Q: What does r2SCAN give for cubic FeNiO6Sr2 (space group Fm-3m, #225) (remark: doubtful)?
A: The spin polarisation near the Fermi level is -15.39 %.

Task: estimate the r2SCAN result for tetragonal AlC2Hf (space group P4/mmm, #123).
Answer: lattice constant a 3.200 Å, lattice constant c 4.462 Å, density 8.341 g/cm³, mean distance to the nearest neighbour 2.231 Å and shortest distance between two atoms 2.231 Å

Task: estimate the r2SCAN result for the point defect Hf(Pb) in tetragonal lead diselenide (space group I4/mcm, #140) (1 of 8 replaced) (remark: doubtful).
Answer: substitution energy -0.91 eV

Task: estimate the r2SCAN result for the point defect Br(Te) in cubic ordered Mg0.75Hg0.25Te (space group P-43m, #215) (1 of 16 replaced).
Answer: substitution energy 0.10 eV

Q: What does PBEsol give for Sb substituting for Nb in 1T-NbS2 (space group P-3m1) (1 in 9)?
A: The density of states within about 0.4 eV of the Fermi level is 0.452 states/eV per atom.

Q: What does LDA give for rhombohedral CdHg4Se2Te3 (space group R3m, #160)?
A: The volume is 31.4 Å³/atom.

Q: What does HSE06 give for a (101) film of CaCu4Zn4 (thickness t ≈ 11 Å (ordered-cell indices), Au substitution at the outermost Cu sites)?
A: The density of states within about 0.2 eV of the Fermi level is 0.345 states/eV per atom.

Q: What does r2SCAN give for rhombohedral Cl6K2SbTl (space group R3, #146)?
A: The computed widest gap near the Fermi level is 2.925 eV and the computed gap between filled and empty levels is 2.925 eV.